DFT results

r2SCAN+rVV10 run on pyrite-type palladium diarsenide (111)/cubic lithium selenide (111) junction finished: shortest interatomic distance across the interface = 2.53 Å, interface dipole potential step ΔV = 1.61 eV